DFT results

Formula	Case	Functional	Remark	Electron affinity χ [eV]
AuCl	2D sheet, on the lattice of AuBr	PBE	-	3.6
WSe2	2D sheet	AM05	-	3.4
Sb2OS2	2D sheet, +2.4% uniaxial strain in its plane, at right angles to a shortest lattice vector	LDA	-	3.7
WSSe	2D sheet, +1.5% biaxial strain in its plane	HSE06	doubtful	4.1
ZrS2	sheet	PBE0@PBE	-	4.5
Mo2Te3S	sheet	r2SCAN	doubtful	3.7
BiSbN2F2	sheet, on the lattice of BiAsN2F2	PBE+D3	-	4.6
Ge2PBr	2D sheet, -1% biaxial strain in its plane	r2SCAN	-	4.2
WSeTe	2D sheet	LDA	doubtful	4.1
WTe2	2D sheet	PBEsol	-	3.6
GeBi2Te4	sheet, +2% biaxial strain in its plane	PBE	doubtful	4.6
ZrSn3S8	2D sheet	r2SCAN	-	5.8